{"compound": "Sb7Te", "space_group": "R-3m, no. 166", "method": "r2SCAN+rVV10", "bulk modulus B [GPa]": 38}
{"compound": "Li2AgMg2In3S8", "space_group": "P-4", "method": "DFT-r2SCAN", "bulk modulus B [GPa]": 49}
{"compound": "Ti6CaO12", "space_group": "C2/m, no. 12", "method": "DFT-r2SCAN", "bulk modulus B [GPa]": 178}
{"compound": "La3Sb2Se3", "space_group": "I4/mmm, no. 139", "method": "DFT-r2SCAN", "bulk modulus B [GPa]": 59}
{"compound": "Cr2HgO7", "space_group": "P21, no. 4", "method": "r2SCAN+U", "bulk modulus B [GPa]": 11}
{"compound": "Os5Ta2GeB2", "space_group": "P4/mbm, no. 127", "method": "DFT-PBEsol", "bulk modulus B [GPa]": 335}
{"compound": "NiCr3Ru4B8O24", "space_group": "P1, no. 1", "method": "DFT-r2SCAN", "bulk modulus B [GPa]": 210}
{"compound": "ZnOsO4", "space_group": "Cmmm", "method": "DFT-r2SCAN", "bulk modulus B [GPa]": 185}
{"compound": "Ta4LiKTe3", "space_group": "Cmcm, no. 63", "method": "DFT-r2SCAN", "bulk modulus B [GPa]": 39}
{"compound": "ScBiNa2Te4", "space_group": "P2/m, no. 10", "method": "r2SCAN+rVV10", "bulk modulus B [GPa]": 35}
{"compound": "CoMn2As3", "space_group": "P63/mmc, no. 194", "method": "DFT-r2SCAN", "bulk modulus B [GPa]": 98}
{"compound": "CdNi4Hf", "space_group": "F-43m, no. 216", "method": "DFT-r2SCAN", "bulk modulus B [GPa]": 186}
{"compound": "BiRh2Mg", "space_group": "P4/nmm, no. 129", "method": "DFT-PBEsol", "bulk modulus B [GPa]": 55}
{"compound": "NiCu5Al4", "space_group": "R-3m", "method": "DFT-r2SCAN", "bulk modulus B [GPa]": 151}
{"compound": "TaAu3Se4", "space_group": "P-43m, no. 215", "method": "r2SCAN+rVV10", "bulk modulus B [GPa]": 35}
{"compound": "Pr3CBr5", "space_group": "C2/m, no. 12", "method": "r2SCAN+rVV10", "bulk modulus B [GPa]": 30}